Calculated properties

Task: estimate the r2SCAN result for Zn5Cu9 [R-3m].
Answer: volume 12.2 Å³ per atom

Task: estimate the r2SCAN result for the (201) surface of Sr4AgHgSnSb [P4/mmm].
Answer: surface energy 0.58 J/m²

Q: What does HSEsol give for InYCaSrTe4 [P2/m]?
A: The computed least direct gap is 1.51 eV, the density is 5.23 g/cm³ and the energy above competing phases is 26 meV/atom.

Q: What does r²SCAN+rVV10 give for Sn2TeBr2 [R-3m]?
A: The density is 5.27 g/cm³, the energy above competing phases is 53 meV/atom and the cohesive energy is 3.04 eV/atom.

Task: estimate the r2SCAN result for ScV2MoC3H [R3m].
Answer: volume 9.7 Å³ per atom

Task: estimate the Boltzmann equation in r²SCAN, with Ta's mass set to 31 result for Bi7TaO16 [P-1] (temperature: 300, mass of: Ta, mass: 31.0).
Answer: share of the lattice thermal conductivity that is tunnelling between modes at 300 K by the Boltzmann equation in r2SCAN, with one element's mass changed 14.94 %, share of the heat-carrying phonons' scattering that is by four-phonon collisions at 300 K by the Boltzmann equation in r2SCAN, with one element's mass changed 14.3 %, free path beyond which half of the heat is carried at 300 K by the Boltzmann equation in r2SCAN, with one element's mass changed 15.3 nm, lattice thermal conductivity along a at 300 K by the Boltzmann equation in r2SCAN, with one element's mass changed 3.29 W/(m K), lattice thermal conductivity along b at 300 K by the Boltzmann equation in r2SCAN, with one element's mass changed 3.12 W/(m K) and lattice thermal conductivity along c at 300 K by the Boltzmann equation in r2SCAN, with one element's mass changed 3.55 W/(m K)

Task: estimate the r²SCAN+rVV10 result for ZnHgCu2Br6 [C2].
Answer: energy of formation -0.57 eV per atom

Task: estimate the HSE06 result for Li2BaY2Sc2Te6 [R-3m].
Answer: density 5.43 g/cm³ and energy above competing phases 76 meV/atom